a-HfO2 with a surface OH coverage of 6.7 per nm², reaction O-H* + Hf(NMe2)4 → O-Hf(NMe2)3* + HNMe2 (Hf(NMe2)4 = tetrakis(dimethylamido)hafnium) at a full inhibitor layer of phenylphosphonic acid (bound by PhPO3H2 + OH* → PC6H5O3* + H* + H2O; 3.3 per nm²), less one molecule per cell,, 1.19 nm² surface unit cell, gas-phase pressure of 10 Pa / transition-state theory on rev-vdW-DF2//r²SCAN+rVV10 (remark: not checked against measurements; one patch of a glass that a learned potential made; with estimated vibrations) / log k (base 10, k in s⁻¹) for the surface reaction from the adsorbed state at 250 °C: 4.3
amorphous Si3N4 with 4.3 NH2 and 4.3 NH per 100 Å² of surface, reaction [C8H18O3P]* + Mo(CO)6 → [C8H18O3P]Mo(CO)5* + CO at a full inhibitor layer of octylphosphonic acid (bound by OctPO3H2 + NH2* → PC8H18O3* + NH3; 4.3 per nm²), A = 1.16 nm² per cell / rev-vdW-DF2//r²SCAN+rVV10 (remark: not checked against measurements; from a constrained structure, not a true saddle; its edge-sharing tetrahedra may be unusually reactive; one patch of a glass that a learned potential made; the slab has a lower form) / transition-state energy referenced to the reactants at infinite separation: 4.32 eV / E_a from the adsorbed state: 4.71 eV